Computed values

crystal; space group; case; method; remark; result
reaction in which HF2⁻ cleaves the Nb–N bond of NbO(OH)2-NHNbO(OH)2, a model fragment of an oxidised niobium nitride surface, in an aqueous medium; -; 3 extra explicit H2O, [etchant] = 1 M, incoming ligand coordinates to the metal first; r²SCAN-D4/SMD//B3LYP-D4; "this method missed its lab check; includes the metal's uptake of water; the metal may hold too few waters; forms with a further bridge, which can be much lower, were left out"; "Gibbs free energy of the reactant complex relative to the separated reactants at 25 °C -54.6 kJ mol⁻¹; G(TS1) − G(separated reactants) for Nb–F formation at 25 °C -26.5 kJ mol⁻¹; relative Gibbs energy of intermediate 1 (bond intact, new group other than H2O on the metal center, 25 °C, separated reactants = 0) -103.8 kJ mol⁻¹; free energy of the second transition state (formation of the Nb–F bond) relative to the isolated reactants at 25 °C -91.4 kJ mol⁻¹; ΔG(IM2) relative to isolated reactants (bond unbroken, new metal-bound group other than H₂O, T = 25 °C) -114.4 kJ mol⁻¹; Gibbs energy ΔG of the post-reactive complex relative to the reactants at infinite separation (25 °C) -142.9 kJ mol⁻¹"
scission of surface-bound Ru(CH2CHCH2)(CH2CCH2) into surface-bound Ru(CH2CHCH2) and CH2CCH2 on Ru(0001); -; -; rev-vdW-DF2; -; "transition-state Ru–C bond length for the bond being broken 2.68 Å; magnitude of the TS imaginary frequency with the slab atoms held fixed 15 cm⁻¹; q_Bader(ads) at the TS -0.39 e; ΔE_ZPE‡ for the forward reaction 0.06 eV"
the gas-phase reaction GeCl2(NH3) → GeCl2 + NH3; -; -; a collision-limit estimate on PBE0-D3(BJ); not checked against measurements; "log10(k∞,max/s⁻¹) at 200 °C 7.3; log10(k∞,max/s⁻¹) at 300 °C 9.0; log10(k∞,max/s⁻¹) at 400 °C 10.1"
LaRu2Al2B; P4/mmm; r2SCAN structure; PBEsol + Boltzmann transport with a constant mean free path; the same calculation in r2SCAN missed its lab check; "single-band carrier concentration at 295 K from the absolute value of the mean RH 1.02 ×10²² cm⁻³; Hall mobility μH at 295 K per nanometer of mean free path 2.57 cm²/(V s)"